Simulation summary

| compound | space group | system | method | remark | highest Γ-point phonon frequency [cm^-1] |
|---|---|---|---|---|---|
| C48H20Cl4 | P-1 | at 4 GPa | PET-MAD-S 1.6+D3(BJ) (machine-learned potential) | without LO-TO splitting | 3312 |
| CaZrN2 | R-3m, rhombohedral | - | BEEF-vdW | without LO-TO splitting | 591 |